{"compound": "reaction HCl* + O* → OH* + Cl* on Ru/Si-terminated CsCl-type RuSi(110)", "method": "RPBE//rev-vdW-DF2", "remark": "not checked against measurements", "reaction energy relative to isolated adsorbed species, without coadsorbate interactions [eV]": -0.90}
{"compound": "*CH3NH2 → *CH3NH + *H on RuAl(100) (Al-terminated)", "method": "RPBE//rev-vdW-DF2", "remark": "not checked against measurements; the program warned about an electronic state", "reaction energy relative to isolated adsorbed species, without coadsorbate interactions [eV]": -0.25}
{"compound": "SiH2F* dissociation to SiH2* + F* at the (321) surface of molybdenum", "method": "optB88-vdW//rev-vdW-DF2", "remark": "not checked against measurements", "reaction energy relative to isolated adsorbed species, without coadsorbate interactions [eV]": -0.37}
{"compound": "CH2NH2* dissociation to CHNH2* + H* at the (111) surface of copper", "method": "r²SCAN+rVV10//rev-vdW-DF2", "remark": "not checked against measurements", "reaction energy relative to isolated adsorbed species, without coadsorbate interactions [eV]": 0.45}
{"compound": "dried amorphous SiO2, with strained, exposed Si and 1.4 free OH per nm²", "system": "reaction Hf(NEtMe)4 → Hf(NEtMe)3* + NEtMe* (with further changes of bonds, opening one of the surface's Si-O bonds; Hf(NEtMe)4 = tetrakis(ethylmethylamido)hafnium), 1.45 nm² cell", "method": "HSE06-D3(BJ)//r²SCAN+rVV10", "remark": "not checked against measurements; one patch of a glass that a learned potential made; other bonds change too; the slab has a lower form", "ΔE, separated reactants → adsorbed products, annealed surface [eV]": -6.10}
{"compound": "dissociation of adsorbed Al(N(CH3)2)(CH3) into adsorbed Al(N(CH3)2) and CH3 on Al-terminated Al3Ti(110)", "method": "optB88-vdW//rev-vdW-DF2", "remark": "this method puts whole depositions too far uphill", "reaction energy relative to isolated adsorbed species, without coadsorbate interactions [eV]": 0.97}
{"compound": "dissociation of adsorbed RuO4 into adsorbed RuO3 and O on O-precovered Ru(0001) (9.8 O atoms per nm²)", "system": "1.02 nm² cell", "method": "RPBE//rev-vdW-DF2", "remark": "this method puts whole depositions too far uphill", "reaction energy relative to isolated adsorbed species, without coadsorbate interactions [eV]": -0.83}
{"compound": "the reaction Al(CH3)3F* → Al(CH3)3* + F* on Al/Rh-terminated RhAl(110)", "method": "r²SCAN+rVV10//rev-vdW-DF2", "remark": "this method puts whole depositions too far uphill", "reaction energy relative to isolated adsorbed species, without coadsorbate interactions [eV]": 0.16}